{"formula": "delta-AlO(OH)", "sg": "Pmn2₁", "xc": "MS2", "computed least direct gap [eV]": 6.32}